When TiWCN (P3m1) is calculated with DFT-PBE, the density of states within about 0.4 eV of the Fermi level is 0.352 states/eV per atom, the spin polarisation near the Fermi level is -4.40 % and the largest spin moment on one atom is 0.473 μB.

We ran DFT-PBEsol on neutral S_Mo (next to 6 S) in Mo2S3Se (P3m1, No. 156) (24-atom supercell, referenced to the pure elements) (remark: doubtful: it includes the strain energy of another functional's geometry) and found that its formation energy is 6.29 eV.

We ran DFT (LDA) on the (010) face of Sn2Si3C2Ge3 (Cm, No. 8) (film thickness 7.5 Å) (remark: doubtful: it includes the strain energy of another functional's geometry) and found that its surface energy is 1.08 J/m².

We ran DFT-PBEsol on neutral F_i in TaSiC2 (P63mc, No. 186) (32-atom supercell, referenced to the pure elements) and found that its formation energy is -1.87 eV.

When Pd (Fm-3m) is calculated with DFT-PBE (remark: doubtful), the density of states within about 0.4 eV of the Fermi level is 1.605 states/eV per atom.

When the (100) face of Si3CSn2 (Imm2, No. 44) (film thickness 11.2 Å) is calculated with DFT-PBE, the ionization potential is 4.62 eV.

When thallium vanadium sulfide (I-43m, No. 217) is calculated with DFT-PBEsol, the density is 6.415 g/cm³, the mean distance to the nearest neighbour is 2.480 Å, the lattice constant a is 7.430 Å and the mean distance from S to its nearest neighbour is 2.147 Å. In experiments on Tl3VS4 (I-43m), the density is 6.22 g/cm³ (cubic, single crystal, 298 K) and a = 7.51 Å.

We ran DFT-PBE on the (010) face of SnGeSTe (Cm, No. 8) (film thickness 6.3 Å) and found that its mean distance to the nearest neighbour is 2.600 Å, its distance between the film's outermost nuclei is 4.302 Å and its shortest distance between two atoms is 2.207 Å.

When the (001) surface of ZrPtSi (Pnma) (7.5 Å film) is calculated with PW91 (remark: doubtful: it includes the strain energy of another functional's geometry), the surface energy is 2.17 J/m².

When CaSc2Te2Se2 (P2/m) is calculated with DFT-PBE, the calculated band gap is 0.40 eV.

When SnGe5 (P3m1, No. 156) is calculated with PBE+D3, the calculated band gap is 0.00 eV.

When a (11-20) film of GeTe (about 8 Å thick, with Pb for the outermost Ge) is calculated with rev-vdW-DF2, the ionization potential is 4.37 eV.

We ran PBE+D3(BJ) on In3GaTeSe3 (Cm, No. 8) and found that its mean spacing of the layers is 8.300 Å.

When the (100) surface of FeB-type TiSi (Pnma) (9.7 Å film) is calculated with vdW-DF-C09, the density of states within about 0.2 eV of the Fermi level is 0.558 states/eV per atom.

We ran r2SCAN+rVV10 on In_Mg (next to 10 Mg and 2 Sb) in Mg6CuSb (Amm2, No. 38) (4.17% In doping) and found that its density of states within about 0.4 eV of the Fermi level is 0.308 states/eV per atom.

We ran DFT-PBEsol on RhPt (R-3m, No. 166) and found that its lattice constant a is 2.727 Å and its lattice constant c is 13.28 Å.

When an isolated sheet of AsSbSTe2 (R3m, No. 160) (3L) is calculated with PBE0@PBE, the calculated band gap is 1.19 eV.

We ran DFT-PBE on the (11-20) face of Al5AsSb4 (R3m, No. 160) (film thickness 6.4 Å) (remark: doubtful: it includes the strain energy of another functional's geometry) and found that its surface energy is 0.57 J/m².

When a neutral Cl vacancy (next to 2 Ca and 2 Sn) in Ca2SnPCl3 (P4/mmm) (28-atom cell) is calculated with PBE+D3(BJ), the density of states within about 0.4 eV of the Fermi level is 0.118 states/eV per atom.

We ran r2SCAN+rVV10 on SnPtS4 (P2/m, No. 10) and found that its mean electron effective mass is 0.48 electron masses.

When the (11-20) face of silver (R-3m, No. 166) (film thickness 5.7 Å) is calculated with LDA (VWN) (remark: doubtful: it includes the strain energy of another functional's geometry), the surface energy is 1.37 J/m². As measured, Ag (Fm-3m) has a mean surface energy of 1.14 J/m² (crystal-vapour).

When rutile titanium dioxide is calculated with DFT-PBE, the formation energy is -3.03 eV per atom. Experiment gives it a formation enthalpy of -218 kcal/mol (rutile, 298 K).

We ran DFT-r2SCAN on Se_Cl in K2O6BrCl (R3m, No. 160) (1 of 4 replaced) and found that its lattice constant a is 5.885 Å, its lattice constant c is 16.70 Å, its mean distance from the doped site to its 3 nearest neighbours is 1.663 Å and its change in volume per atom is 0.321 %.

When the (010) face of Ge2N2O (Cmc21, No. 36) (film thickness 5.8 Å) is calculated with PBE+D3, the ionization potential is 6.30 eV.